monoclinic HfO₂(-111) hydroxylated to 2.3 bridged and 2.3 terminal OH groups/nm², surface Hf atom (bonded to 6 O, and to O of the adsorbate; 1.5 Å below the adsorbate-free surface's top heavy atom) beside the adsorbed product of the step O-ZnEt* + H2O → O-Zn(OH)* + C2H6 (earlier: ZnEt2 binds at O-H and loses Et as C2H6), surface concentration Γ = 0.76 nm⁻²; r²SCAN+rVV10 (remark: the product may have lower forms); length of the shortest hafnium–oxygen bond: 2.06 angstrom; largest bonded Hf–O distance: 2.30 angstrom; Hf–O bond length to the adsorbate: 2.22 angstrom